[r²SCAN+rVV10] HfSb2 [P4/nmm], (111) surface: specific surface energy = 0.78 J/m²
[r2SCAN] LuZnGaO4 [P2/m], (001) surface: specific surface energy = 0.65 J/m²
[r²SCAN+rVV10] Mg2TeSe [R3m]: cell volume per atom = 29.6 Å^3/atom
[r²SCAN+DMFT at 600 K with no U on the anions] LiCrTiO4 [P4_322], double counting: following, bands: r2scan, kelvin: 600, wavelength: 633: PM-state gap in the DMFT optical-response calculation = 2.0 eV, reflectance at a wavelength of 633 nm from dynamical mean-field theory = 15 %, DMFT absorption coefficient at 633 nm = 0.2 per μm, optical absorption edge of the insulator at α = 5 μm⁻¹ from dynamical mean-field theory = 2.7 eV, solar absorptance α_s of the 200 nm insulating film (DMFT) = 17 %
[Ziman's formula (on r²SCAN's electron-phonon coupling, with PBEsol's spin-orbit correction)] Sr2PtCu [P2_1/m]: r2SCAN phonon-limited temperature coefficient of resistivity α at 300 K with any correction for spin-orbit coupling = 0.344 % per K
[r2SCAN] ErFe4B [P6/mmm]: enthalpy of formation = -0.20 eV atom⁻¹
[r2SCAN] BaMn6O12 [C2/m]: enthalpy of formation = -2.24 eV atom⁻¹
[r2SCAN] MnCo [Pm-3m]: site magnetic moment (max.) = 3.03 μB, μ_0M_s = 2.05 T, Fermi-level spin polarization magnitude = 83 %, magnetic energy difference ΔE = E_other − E_FM (lowest-energy other order) = 43 meV per magnetic atom
[AMSET without the carriers' screening of phonons (r²SCAN's bands fitted to HSE06's, with spin-orbit coupling)] Hf2N2S [Immm]: fraction of hole scattering due to polar phonons in the pure crystal at 600 K = 99 %, AMSET peak σS² along the most favorable axis divided by σS² along the least favorable axis at equal p-type doping and 600 K = 167.2, maximum p-type power factor along the best axis at 600 K from AMSET = 9.1 μW/(cm K²), hole conductivity σ_p from AMSET (10¹⁹ holes/cm³, 600 K) = 27 S/cm, μ_h (p = 10¹⁹ cm⁻³, 600 K, AMSET) = 17 cm²/(V s)
[r2SCAN] KNb4O5F [P4/mmm]: net magnetization = 0.00 μB per atom
[HSE06, on the structure from r²SCAN+U] BaV4O9 [P2/c]: electronic contribution to the dielectric constant = 4.62
[r2SCAN] Ti8ON3 [Cmmm], (100) surface: specific surface energy = 2.42 J/m²